Within r²SCAN with HSE06 band edges, Va_Y in Al₃N₄Y in Cm, No. 8 (at the allowed chemical potentials that minimize its formation energy) (remark: further charges may be stable) is found to have a midgap formation energy of 2.97 eV.
Within r²SCAN with HSE06 band edges, Cr_Li in AsInLi₄O₆ in C2, No. 5 (Wyckoff site 2a, (x, y, z) = (0, 0.67, 0), atomic chemical potentials minimizing the defect formation energy) is found to have a midgap formation energy of 0.66 eV.
Ge_In in InIrMgZr in F4̄3m, No. 216 (at the allowed chemical potentials that minimize its formation energy) was studied in r²SCAN with HSE06 band edges, where its midgap formation energy equals 0.90 eV.
Within r²SCAN+rVV10 with HSE06 band edges, Al_Zn in AsInTeZn in R3m, No. 160 (at the allowed chemical potentials that minimize its formation energy) is found to have a midgap formation energy of 0.11 eV.
Zn_Mg in zinc-blende MgSe in F4̄3m, No. 216 (at the allowed chemical potentials that minimize its formation energy) was studied in r²SCAN+rVV10 with HSE06 band edges, where its midgap formation energy equals 0.15 eV.
Interstitial Cu in Cu2SiS3 in Cmc21 (in the growth that favours it most) was studied in r²SCAN with HSE06 band edges, where its midgap formation energy equals 1.78 eV.
Within r²SCAN with HSE06 band edges, Si_Ga in CdCuGaS₃ in Cm, No. 8 (at the allowed chemical potentials that minimize its formation energy) is found to have a midgap formation energy of 0.56 eV.
Within r²SCAN+rVV10 with HSE06 band edges, Va_Rb in Rb₂Se₂ in P6̄2m, No. 189 (Wyckoff position 3g (0.65, 0, 0.5), chemical potential limit giving the lowest defect formation energy) (remark: further charges may be stable) is found to have a midgap formation energy of 0.81 eV.